Mn substituting for Ru at the Σ3 (111)[1-10] symmetric tilt grain boundary in CsCl-type RuAl, one solute atom per 0.62 nm²
functional: DFT (PBEsol)
remark: not checked against measurements
solute binding energy at the most stable site relative to a substitutional site in bulk RuAl, negative if bound: -0.32 eV